First-principles data

[r²SCAN+rVV10//rev-vdW-DF2] CCHCHC adsorbed on Rh(211) precovered with 16.9 O per nm², 1.07 nm² cell (remark: the same calculation in rev-vdW-DF2 missed its lab check on clean surfaces; the surface itself rearranges; the layer rearranges into a higher form than its reference, and a lower one may exist; an adsorbed state may be short-lived; the layer has a lower arrangement that the search missed; may include a further rebuilding of the surface; the layer is metastable; the slab's lower magnetic state isn't used): formation energy w.r.t. CH4(g) + H2(g) = 5.96 eV, adsorption energy penalty vs. the clean surface (positive = weaker binding) = 1.96 eV
[HSE] Si_C near the nitrided SiO2/4H-SiC(11-20) interface, 6.8 Å into the 4H-SiC from interface 2, at a site bonded to 4 Si, Fermi level at the VBM of 4H-SiC, against Si and graphite (remark: one site in one model; not checked against measurements): formation energy of the defect with charge q = +2 = 4.05 eV, formation energy of the defect with charge q = +1 = 3.92 eV, formation energy of the defect with charge q = 0 = 4.22 eV
[RPBE//rev-vdW-DF2] OH* on I-precovered Mo(110), 6.2 I nm⁻², supercell area of 1.12 nm² (remark: the same calculation in rev-vdW-DF2 missed its lab check on clean surfaces): formation energy w.r.t. H2O(g) + H2(g) = -0.40 eV, adsorption energy penalty vs. the clean surface (positive = weaker binding) = 0.48 eV
[RPBE//rev-vdW-DF2] CH3O adsorbed on Ir(211) precovered with 9.1 CO per nm², 1.09 nm² cell (remark: the same calculation in rev-vdW-DF2 missed its lab check on clean surfaces): ΔE_form with CH4, H2O and H2 gases as the energy reference = 2.72 eV, adsorption energy penalty vs. the clean surface (positive = weaker binding) = 1.74 eV
[HISS] a Ga vacancy near the interface of pseudomorphic Al0.5Ga0.5N on GaN(0001), 6.2 Å into the GaN from interface 1, the Ga face, (0001), of GaN against Al0.5Ga0.5N, at a site bonded to 4 N, Fermi level at the VBM of GaN, against α-Ga (remark: one site in one model; a broken-symmetry spin state; a hybrid's energy for a metal is a doubtful reference; not checked against measurements): formation energy of the defect with charge q = +1 = 6.71 eV
[optB88-vdW//rev-vdW-DF2] NH2 adsorbed on Ru(0001) precovered with 5.9 CH3 per nm², 1.02 nm² cell (remark: the same calculation in rev-vdW-DF2 missed its lab check on clean surfaces): formation energy w.r.t. NH3(g) + H2(g) = -0.62 eV, adsorption energy penalty vs. the clean surface (positive = weaker binding) = 0.11 eV
[HSE] one extra H2O molecule (intact or dissociated into two OH groups) in low-density a-InGaZnO4 (5.53 g/cm³), at a site beside a void where it rests at charge 0 as two hydroxyls, with O bonded to Zn at 1.96 Å, Zn at 2.00 Å, Zn at 2.02 Å, and O bonded to Zn at 2.00 Å, In at 2.11 Å, Fermi level at the conduction band minimum, against water vapour (remark: a learned potential made the glass; not checked against measurements, and a related check on crystals missed; without dispersion; one site in one model; includes a lasting rearrangement of the glass): formation energy at charge 0 = -1.69 eV
[HSE] Ti replacing Al near the interface of an amorphous Al2O3 layer on amorphous InGaZnO4, 0.5 Å into the amorphous Al2O3 from interface 2, at a site bonded to 4 O, Fermi level at the VBM of amorphous InGaZnO4, against hcp Ti and fcc Al (remark: one site in one model; a hybrid's energy for a metal is a doubtful reference; not checked against measurements): formation energy of the defect with charge q = +1 = -2.94 eV, formation energy of the defect with charge q = 0 = 0.83 eV
[optB88-vdW//rev-vdW-DF2] Co(CO)2 adsorbed on Al/Co-terminated CoAl(110) precovered with 13.2 Al per nm², 0.91 nm² cell (remark: the same calculation in rev-vdW-DF2 missed its lab check on clean surfaces): formation energy referenced to solid Co and gas-phase CH4, H2O and H2 = 1.36 eV
[r²SCAN+rVV10//rev-vdW-DF2] SiH3SiH2 adsorbed on Ni-terminated δ-Ni2Si(100) (axes b < a < c) precovered with 5.7 CO per nm², 1.05 nm² cell (remark: the same calculation in rev-vdW-DF2 missed its lab check on clean surfaces; the layer rearranges into a higher form than its reference, and a lower one may exist): formation energy w.r.t. SiH4(g) + H2(g) = -1.65 eV